r2SCAN meta-GGA predicts that interstitial H in HfZrO4 (space group Pc) (polar orthorhombic phase, Hf and Zr in alternate (001) planes, charge -1, C1 symmetry, local vibrational mode: the highest of 3) has a harmonic wavenumber of 1564 cm⁻¹, a harmonic mode frequency ω (96-site supercell, Brillouin zone sampled at one point) of 1562 cm⁻¹ and a harmonic wavenumber with deuterium substituted for the hydrogen atom of the defect of 1118 cm⁻¹.

r2SCAN+rVV10 predicts that a loss peak (mostly the N-H stretch of weakly hydrogen-bonded NH bonded to two Si) in the infrared difference spectrum (after less before, reacting groups only, field normal to the surface, 20 cm-1 line width) of the step N-H* + MoF6 → N-MoF5* + HF on (0001) face of beta-Si3N4 carrying 6.0 NH2 sites and 6.0 NH sites per nm² (slab model with a cell area of 1.5 nm²) (remark: such values missed their lab check in r2SCAN+rVV10; the product may have lower forms) has a harmonic wavenumber of 3394 cm⁻¹.